Computed values

OH-terminated monoclinic ZrO2(001) (7.5 bridging OH nm⁻²), band of the bend of OH bonded to two Zr (the highest in wavenumber of 4 such; 4 modes per cell), 1.1 nm² cell / r2SCAN+rVV10 (remark: such values missed their lab check in r2SCAN+rVV10) / harmonic wavenumber of the band's lowest mode: 1036 cm-1 / harmonic wavenumber of the band's highest mode: 1040 cm-1
α-cristobalite SiO2(101) surface with 4.9 single silanol groups per nm², band of the Si-O stretch of OH bonded to Si (mixed with the bend of OH bonded to Si; motion of the slab's own bonds; the higher in wavenumber of 2 such; 4 modes per cell), 1.6 nm² cell / r2SCAN+rVV10 (remark: such values missed their lab check in r2SCAN+rVV10) / harmonic wavenumber of the band's lowest mode: 953 cm-1 / harmonic wavenumber of the band's highest mode: 959 cm-1
Ge(110) covered with hydrogen except at the reacting site, band of the Ge-H stretch of GeH bonded to three Ge (3 modes per cell) at the reacting site after the step BH3(g) → BH2* + H* (at two bonded surface atoms (bare Ge and bare Ge)), 1.4 nm² cell / r2SCAN+rVV10 (remark: the product may have lower forms) / harmonic wavenumber of the band's lowest mode: 2044 cm-1 / harmonic wavenumber of the band's highest mode: 2076 cm-1
hydroxylated bixbyite Y2O3(111) surface with 3.1 bridging OH/nm², band of the O-H stretch of OH bonded to three Y (2 modes per cell) at the reacting site before the step O-H* + MoO2Cl2 → O-MoO2Cl* + HCl, 1.9 nm² cell / r2SCAN+rVV10 (remark: such values missed their lab check in r2SCAN+rVV10) / harmonic wavenumber of the band's lowest mode: 3807 cm-1 / harmonic wavenumber of the band's highest mode: 3811 cm-1
amorphous InGaZnO4 with 6.9 OH/nm², band of the antisymmetric C-H stretch of CH3 bonded to Ga (2 modes per cell) at the reacting site after the step O-GaMe2* + H2O → O-GaMe(OH)* + CH4 (earlier: GaMe3 binds at O-H and loses Me as CH4), 1.2 nm² cell / r2SCAN+rVV10 (remark: such values missed their lab check in r2SCAN+rVV10; one small patch, and a learned potential made the glass; the product may have lower forms) / harmonic wavenumber of the band's lowest mode: 3125 cm-1 / harmonic wavenumber of the band's highest mode: 3131 cm-1
diamond(111) with each topmost C atom bonded to one H atom, band of the antisymmetric C-H stretch of CH3 bonded to N (the lower in wavenumber of 2 such; 6 modes per cell) at the reacting site after the step C-H* + Hf(NMe2)4 → C-Hf(NMe2)3* + HNMe2, 0.9 nm² cell / r2SCAN+rVV10 (remark: the product may have lower forms) / harmonic wavenumber of the band's lowest mode: 2961 cm-1 / harmonic wavenumber of the band's highest mode: 2972 cm-1
β-Si3N4(10-10) (NH2: 4.5 nm⁻², NH: 4.5 nm⁻²), band of the rock of NH2 bonded to Si (the higher in wavenumber of 2 such; 2 modes per cell) at the reacting site after the step N-H* + HfCl4 → N-HfCl3* + HCl, 1.3 nm² cell / r2SCAN+rVV10 (remark: such values missed their lab check in r2SCAN+rVV10; the product may have lower forms) / harmonic wavenumber of the band's lowest mode: 926 cm-1 / harmonic wavenumber of the band's highest mode: 933 cm-1
bare Mo(110) surface, band of the scissor of NH2 bonded to two Mo (2 modes per cell) at the reacting site after the step N2H4 → NH2* + NH2* (N2H4 dissociates at its N-N bond), 1.1 nm² cell / r2SCAN+rVV10 (remark: such values missed their lab check in r2SCAN+rVV10; the product may have lower forms) / harmonic wavenumber of the band's lowest mode: 1525 cm-1 / harmonic wavenumber of the band's highest mode: 1535 cm-1